Within HISS+SOC, the Ta₂Mo₉ (001) surface in P-1 (thickness t = 13.6 Å) is found to have a DOS within ~0.2 eV of EF of 0.512 states/eV per atom.
Within DFT (r2SCAN), the Cu₂Al (10-10) surface in P-3m1 (thickness t = 3.6 Å) is found to have a DOS within ~0.2 eV of EF of 0.525 states/eV per atom.